Crystal & System & Functional & Remark & Result \\
\hline
Ta at the Σ11 (113)[1-10] symmetric tilt grain boundary in fcc Cu & substituting for Cu, 1.18 solute atoms per nm² & LAK + Landauer transport & the same calculation in r2SCAN missed its lab check on pure metals' clean boundaries; may not be converged & added area-specific resistance vs. the undoped boundary 0.286 fΩ m²; Sharvin-corrected specific resistance 0.353 fΩ m²; electron reflection coefficient R (mean) 28.5 %; area-normalized Landauer conductance 0.8089 ×10¹⁵ S/m² \\
W at the (11-24)[1-100] symmetric tilt grain boundary in hcp Ru & substitutional solute on the Ru site, 3.1 atoms nm⁻² & LAK + Landauer transport & the same calculation in r2SCAN missed its lab check on pure metals' clean boundaries; may not be converged & added area-specific resistance vs. the undoped boundary 0.017 fΩ m²; Sharvin-corrected specific resistance 0.766 fΩ m²; electron reflection coefficient R (mean) 57.5 %; area-normalized Landauer conductance 0.7509 ×10¹⁵ S/m² \\
O at the Σ9 (221)[1-10] symmetric tilt grain boundary in bcc Mo & interstitial, 3.36 solute atoms per nm² & PBEsol + Landauer transport & the same calculation in r2SCAN missed its lab check on pure metals' clean boundaries; may not be converged & added area-specific resistance vs. the undoped boundary 0.19 fΩ m²; Sharvin-corrected specific resistance 1.04 fΩ m²; electron reflection coefficient R (mean) 56.2 %; area-normalized Landauer conductance 0.5422 ×10¹⁵ S/m² \\
Si_Ni substitution at the Σ3 (111)[1-10] STGB in CsCl-type NiAl & 1.76 solute atoms/nm² & r2SCAN + Landauer transport & this method missed its lab check on pure metals' clean boundaries; may not be converged & added area-specific resistance vs. the undoped boundary 0.146 fΩ m²; Sharvin-corrected specific resistance 0.846 fΩ m²; electron reflection coefficient R (mean) 47.7 %; area-normalized Landauer conductance 0.5644 ×10¹⁵ S/m² \\
NiSi (MnP-type) (011) twin GB with H interstitials & 1.51 solute atoms/nm² & r2SCAN + Landauer transport & this method missed its lab check on pure metals' clean boundaries; may not be converged & added area-specific resistance vs. the undoped boundary -0.010 fΩ m²; Sharvin-corrected specific resistance 1.83 fΩ m²; electron reflection coefficient R (mean) 50.8 %; area-normalized Landauer conductance 0.2773 ×10¹⁵ S/m² \\
Si substituting for Ti at the asymmetric 82° grain boundary (-1 3 -2)/(-1 0 1) in C54 TiSi2 & lowest arrangement found, 4.97 antisite atoms per nm², with a the shortest axis and c the longest & LAK + Landauer transport & the same calculation in r2SCAN missed its lab check on pure metals' clean boundaries; includes any change in the boundary's own structure & added area-specific resistance vs. the undoped boundary 0.54 fΩ m² \\
Ru at the Σ5 (210)[001] symmetric tilt grain boundary in fcc Ir & substituting for Ir, 3.03 solute atoms per nm² & LAK + Landauer transport & the same calculation in r2SCAN missed its lab check on pure metals' clean boundaries; the solute hardly binds there; the solute's site lies off the boundary plane; may not be converged & added area-specific resistance vs. the undoped boundary 0.067 fΩ m²; Sharvin-corrected specific resistance 0.552 fΩ m²; electron reflection coefficient R (mean) 52.7 %; area-normalized Landauer conductance 0.9551 ×10¹⁵ S/m² \\
W segregated to the Σ11 (113)[1-10] symmetric tilt GB in face-centred cubic Rh & substitutional solute on the Rh site, 1.19 atoms nm⁻² & PBEsol + Landauer transport & the same calculation in r2SCAN missed its lab check on pure metals' clean boundaries; the solute hardly binds there; the solute's site lies off the boundary plane; may not be converged & added area-specific resistance vs. the undoped boundary 0.052 fΩ m²; Sharvin-corrected specific resistance 0.254 fΩ m²; electron reflection coefficient R (mean) 37.3 %; area-normalized Landauer conductance 1.472 ×10¹⁵ S/m² \\
Si substituting for Al at the Σ5 (310)[001] symmetric tilt grain boundary in L12 Al3Sc & 0.95 solute atoms per nm² & LAK + Landauer transport & the same calculation in r2SCAN missed its lab check on pure metals' clean boundaries; may not be converged & added area-specific resistance vs. the undoped boundary 0 fΩ m²; Sharvin-corrected specific resistance 1.81 fΩ m²; electron reflection coefficient R (mean) 51.1 %; area-normalized Landauer conductance 0.2826 ×10¹⁵ S/m² \\
interstitial H at the Σ11 (113)[1-10] symmetric tilt grain boundary in fluorite CoSi2 & 1.07 solute atoms/nm² & PBEsol + Landauer transport & the same calculation in r2SCAN missed its lab check on pure metals' clean boundaries & added area-specific resistance vs. the undoped boundary 0.19 fΩ m²; Sharvin-corrected specific resistance 2.04 fΩ m²; electron reflection coefficient R (mean) 62.3 %; area-normalized Landauer conductance 0.3052 ×10¹⁵ S/m² \\
Σ5 (310)[001] symmetric tilt GB in CsCl-type RuAl with Cu on Al sites & 1.18 solute atoms/nm² & r2SCAN + Landauer transport & this method missed its lab check on pure metals' clean boundaries; may not be converged & added area-specific resistance vs. the undoped boundary 0.090 fΩ m²; Sharvin-corrected specific resistance 2.48 fΩ m²; electron reflection coefficient R (mean) 76.4 %; area-normalized Landauer conductance 0.3079 ×10¹⁵ S/m² \\
symmetric [1-10] tilt grain boundary on the (112) plane of C11b MoSi₂ containing Mn in place of Mo & 2.44 solute atoms/nm² & r2SCAN + Landauer transport & this method missed its lab check on pure metals' clean boundaries; what a magnetic solute adds depends strongly on the functional; the functionals differ on the solute's moment; may not be converged; sensitive to the cell, as the crystal has few channels & added area-specific resistance vs. the undoped boundary 8.5 fΩ m²; Sharvin-corrected specific resistance 23.3 fΩ m²; electron reflection coefficient R (mean) 75.2 %; area-normalized Landauer conductance 0.03225 ×10¹⁵ S/m² \\
bcc W asymmetric Σ27 35.4° (1 -4 1)/(-11 -4 5) grain boundary with interstitial O & site at rank 3 of 88 in descending stability according to a machine-learned interatomic potential, solute atoms per area 0.78 nm⁻² & PBEsol + Landauer transport & the same calculation in r2SCAN missed its lab check on pure metals' clean boundaries & added area-specific resistance vs. the undoped boundary 0.081 fΩ m²; Sharvin-corrected specific resistance 1.45 fΩ m²; mean electron reflection probability for incidence from the (1 -4 1) grain 58.0 %; mean electron reflection probability for incidence from the (-11 -4 5) grain 57.2 %; area-normalized Landauer conductance 0.3982 ×10¹⁵ S/m² \\
Co substituting for Al at the (112)[1-10] symmetric tilt grain boundary in θ-CuAl2 & 1.21 solute atoms per nm² & PBEsol + Landauer transport & the same calculation in r2SCAN missed its lab check on pure metals' clean boundaries; may include another fault beside the boundary; a lower structure may exist; a lower, rearranged form isn't counted; may not be converged & added area-specific resistance vs. the undoped boundary 0.096 fΩ m²; Sharvin-corrected specific resistance 0.612 fΩ m²; electron reflection coefficient R (mean) 38.6 %; area-normalized Landauer conductance 0.6311 ×10¹⁵ S/m² \\